First-principles data

Crystal  Space group  System  Theory  Result
Ni4GeSi3  R3, #146  -  vdW-DF-C09  density of states within about 0.2 eV of the Fermi level 0.353 states/eV per atom
beta-GaSe  P63/mmc, #194  biaxial ε_∥ = +1.6%, (0001) plane  PBEsol+D3(BJ)  energy relative to the unstrained cell 4.313 meV/atom; mean in-plane stress, positive in tension 1.838 GPa